At the HISS level, the (110) surface of Sc3NiZn2 (P4/mmm) (4.6 Å film) shows a work function of 3.6 eV.

According to GGA-PBEsol, the (0 1 0) surface of ruthenium monoboride (Immm) (12.3 Å film) has a work function of 5.6 eV.

At the HISS level, the (1 0 1) surface of Pt₄Au (I4/m) (10.0 Å film) shows a work function of 5.2 eV.

At the r2SCAN+D3(BJ)-ATM level, the (11-20) surface of MgYPd₄Sn₂ (R-3m) (9.2 Å film) shows a work function of 3.9 eV.

According to r2SCAN+D3(BJ), the (001) surface of Ti5Ru6As (Immm) (12.9 Å film) has a work function of 4.7 eV.

According to mBEEF, the (1 1 0) surface of TaCo₄Al₅ (P4/mmm) (6.0 Å film) has a work function of 4.7 eV.

At the r²SCAN level, the (1 0 0) surface of LaCoGe₃ (I4mm) (6.5 Å film) shows a work function of 4.0 eV.

At the r²SCAN level, the (10-10) surface of delafossite silver indium oxide (3.8 Å film) shows a work function of 5.4 eV.

According to r2SCAN+D3(BJ)-ATM, the (11-20) surface of CaScCu₂Ga₂ (P-3m1) (6.4 Å film) has a work function of 4.1 eV.

At the r²SCAN level, a (110) thin film of Pd₄AuCu (about 12 Å thick, with Cd for the outermost Au) shows a work function of 4.9 eV.

At the r²SCAN level, the (0 0 1) surface of Ca₃Ni₄In₄ (I-43m) (7.7 Å film) shows a work function of 4.1 eV.

According to GGA-PBEsol, the (11-20) surface of YbCuSb (P6₃mc) (6.7 Å film) has a work function of 3.8 eV.